Bi2MgMnO6 (P21/c) / r²SCAN+U / density: 8.44 g/cm³ / energy above competing phases: 18 meV/atom
zinc-blende InAs (F-43m), (110) surface / DFT (r2SCAN) (remark: on (110), C next to In, H to As) / barrier to splitting gaseous CH4 in r2SCAN: 1.779 eV / energy of CH4's fragments side by side in r2SCAN: 0.61 eV
Ga$_{35}$AlN$_{36}$ (P3m1) / r²SCANh / theoretical band gap: 3.19 eV
iridium monoboride (P-6m2), point defect Mg$_{i}$ / DFT (r2SCAN) (remark: for that concentration alone, with the framework broken) / binding energy of one added Mg atom: -1.43 eV